Computed values

With PBE0-D3(BJ)//ωB97X-D3(BJ), we obtain for the gas-phase ion-pair formation e⁻ + Rh(MeCp)(C2H4)2 → Rh(MeCp)(C2H4)⁻ + C2H4⁺ + e⁻ (remark: not checked against measurements) a 0 K thermochemical threshold energy of 10.99 eV.
Calculations on e + TaCl4(OAc) → Cl + TaCl3(OAc)+ + 2e (dissociative ionization, gas phase) with r²SCAN-D4//ωB97X-D3(BJ) (remark: not checked against measurements) yield a 0 K thermochemical threshold energy of 10.58 eV.
Calculations on electron-impact ion-pair formation from gas-phase CoBr(CO)2 producing CoBr(CO)⁻ and CO⁺ with ωB97M-V//ωB97X-D3(BJ) (remark: not checked against measurements; unsure, as CCSD(T) disagrees; spin-contaminated) yield a 0 K thermochemical threshold energy of 13.40 eV.
Calculations on the gas-phase dissociative ionization e⁻ + SiMe3Et → SiMe2Et + CH3⁺ + 2 e⁻ with CCSD(T)//ωB97X-D3(BJ) (remark: not checked against measurements) yield a 0 K thermochemical threshold energy of 13.74 eV.
Calculations on the gas-phase ion-pair formation e⁻ + GeCl2(NMe2)2 → GeCl2(NMe2)⁻ + NMe2⁺ + e⁻ with ωB97M-V//ωB97X-D3(BJ) (remark: not checked against measurements; a ground state's spin is unsure; the ion is taken intact, though it has a lower isomer) yield a 0 K thermochemical threshold energy of 8.72 eV.
With ωB97M-V//ωB97X-D3(BJ), we obtain for the gas-phase DEA reaction HfCl2Br2 + e⁻ → HfClBr2 + Cl⁻ (remark: not checked against measurements) a 0 K thermochemical threshold energy of 1.63 eV.
With PBE0-D3(BJ)//ωB97X-D3(BJ), we obtain for the gas-phase DEA channel WCl4(NH2) + e⁻ → WCl4⁻ + NH2 (remark: not checked against measurements) a 0 K thermochemical threshold energy of 0.96 eV.
With CCSD(T)//ωB97X-D3(BJ), we obtain for the gas-phase dissociative electron attachment e⁻ + AlH(OEt) → AlH⁻ + OEt (remark: not checked against measurements; a structure keeps a stray imaginary mode) a 0 K thermochemical threshold energy of 3.23 eV.
With ωB97M-V//ωB97X-D3(BJ), we obtain for the gas-phase dissociative electron attachment e⁻ + NbFCl → NbF + Cl⁻ (remark: not checked against measurements) a 0 K thermochemical threshold energy of 1.51 eV.
With r²SCAN-D4//ωB97X-D3(BJ), we obtain for the gas-phase ion-pair formation e⁻ + TaCl5(SMe2) → TaCl5⁻ + Me2S⁺ + e⁻ (remark: not checked against measurements) a 0 K thermochemical threshold energy of 6.94 eV.
With ωB97M-V//ωB97X-D3(BJ), we obtain for the gas-phase dissociative ionization e⁻ + SiH2Me → SiHMe + H⁺ + 2 e⁻ (remark: not checked against measurements) a 0 K thermochemical threshold energy of 16.20 eV.
With CCSD(T)//ωB97X-D3(BJ), we obtain for the gas-phase DEA reaction TiH2 + e⁻ → TiH + H⁻ (remark: not checked against measurements) a 0 K thermochemical threshold energy of 2.07 eV.
Calculations on H⁺ fragment ion production via e⁻ + (CF3)2CHOH → CF3CH(O)CF3 + H⁺ + 2e⁻ in the gas phase (parent molecule: hexafluoroisopropanol) with B2GP-PLYP-D3(BJ)//ωB97X-D3(BJ) (remark: this method's mean absolute error is over its lab check's limit) yield a 0 K thermochemical threshold energy of 18.17 eV.
With r²SCAN-D4//ωB97X-D3(BJ), we obtain for the gas-phase dissociative ionization e⁻ + Ru(chd)(CO)3 → Ru(CO)3 + chd⁺ + 2 e⁻ (chd: 1,3-cyclohexadiene) (remark: not checked against measurements) a 0 K thermochemical threshold energy of 10.49 eV.
Calculations on the gas-phase dissociative electron attachment e⁻ + GaMe2(AsH3) → GaMe(AsH3)⁻ + CH3 with ωB97M-V//ωB97X-D3(BJ) (remark: not checked against measurements) yield a 0 K thermochemical threshold energy of 1.53 eV.
With ωB97M-V//ωB97X-D3(BJ), we obtain for the gas-phase dissociative ionization e⁻ + SiMe3(OPh) → SiMe2(OPh)⁺ + CH3 + 2 e⁻ (remark: not checked against measurements) a 0 K thermochemical threshold energy of 9.98 eV.